Simulation summary

Calculations on the (110) surface of InGaNAs (Pmc21) (16.4 Å film) with N12 yield a calculated minimum direct energy gap of 0.383 eV.

Calculations on the (100) SnCs2Cl2At2 surface (I4/mmm) (11.1 Å thin film) with hybrid DFT (HSE06) yield a conduction band minimum below the vacuum level of 2.63 eV.